According to SCAN, CaSO4 [F-43m] (under 1 GPa) (remark: doubtful: the differences between the cells may be largely numerical noise or rounding) has an electron band mass of 0.72 m_e. According to PBE, ε-W2C (+2.4% (10-10) biaxial strain, out-of-plane dimension fixed) has an electronic density of states near the Fermi level (within about 0.2 eV) of 0.614 states/eV per atom.